First-principles data

r2SCAN+rVV10 predicts that monoclinic ZnBa2O3(010) [C2/c] has an ionization energy of 2.43 eV.
r2SCAN+rVV10 gives cubic NdAgCs2Br6(111) [Fm-3m] (remark: 4f levels left out) an ionization energy of 6.15 eV.
r2SCAN predicts that the (010) surface of Cu2ZnSiS4 [Pmn21] has an ionization energy of 5.10 eV.
r2SCAN+U gives the (0001) surface of TlFeMo2O8 [P-3] an ionization energy of 7.32 eV.